Computed values

r2SCAN meta-GGA run on Cr1 Li2 Na1 O4 [I-42m], Ca_Na, 1 in 4 finished: lattice constant a = 5.069 Å, lattice constant c = 6.839 Å, mean distance from the doped site to its 4 nearest neighbours = 2.326 Å, change in volume per atom = -1.965 %
r2SCAN meta-GGA run on layered perovskite strontium orthotitanate, Mo_Ti, 1 in 5 finished: lattice constant a = 3.910 Å, lattice constant c = 12.57 Å, mean distance from the doped site to its 6 nearest neighbours = 1.990 Å, change in volume per atom = 0.989 %